Calculated properties

Task: estimate the HISS result for an As-for-O substitution in m-HfO2 (at the O site with 3 Hf neighbors (average distance 2.08 Å), spin moment 0 μB in the +1 charge state and 1 μB in the 0 charge state) (remark: it has rearranged away from the named sites; a lower electronic state was found; one charge is never the lowest (negative U); the host also self-traps holes; such values missed their lab check).
Answer: vertical emission energy if radiative (hole capture at charge 0) 2.34 eV and vertical photoionization energy (hole release from charge +1) 6.14 eV

Task: estimate the HISS result for a substitutional Nb impurity in diamond cubic Si (net spin moment: 0 μB for charge +1, 1 μB for charge 0) (remark: such values missed their lab check).
Answer: vertical emission energy if radiative (electron capture at charge +1) 0.59 eV, vertical photoionization energy (electron release from charge 0) 1.28 eV, vertical emission energy if radiative (hole capture at charge 0) 0.14 eV and vertical photoionization energy (hole release from charge +1) 0.83 eV

Q: What does r2SCAN give for antisite N on the Si sublattice in beta-Si3N4 (P6_3/m) (net magnetization 1 μB (q = 0), 0 μB (q = -1), metastable geometry for q = 0) (remark: such energies were too low in their lab check)?
A: The vertical emission energy if radiative (electron capture at charge 0) is 3.04 eV, the vertical photoionization energy (electron release from charge -1) is 4.53 eV, the vertical emission energy if radiative (hole capture at charge -1) is 0.45 eV and the vertical photoionization energy (hole release from charge 0) is 1.95 eV.

Task: estimate the HISS result for a Pd-for-Si substitution in alpha-quartz SiO2 (net magnetization 1 μB (q = -1), 0 μB (q = -2), metastable geometry for q = -2) (remark: a lower electronic state was found; a lower state was found; such values missed their lab check).
Answer: vertical emission energy if radiative (electron capture at charge -1) 1.86 eV, vertical photoionization energy (electron release from charge -2) 4.52 eV, vertical emission energy if radiative (hole capture at charge -2) 4.45 eV and vertical photoionization energy (hole release from charge -1) 7.11 eV

Q: What does DD-r2SCAN give for a pair made of a missing N atom and a Cd-for-Ga substitution in alpha-GaN (net spin moment: 1 μB for charge +1, 0 μB for charge 0) (remark: one charge is never the lowest (negative U); such values missed their lab check)?
A: The vertical emission energy if radiative (electron capture at charge +1) is 1.97 eV, the vertical photoionization energy (electron release from charge 0) is 3.57 eV, the vertical emission energy if radiative (hole capture at charge 0) is 0.12 eV and the vertical photoionization energy (hole release from charge +1) is 1.72 eV.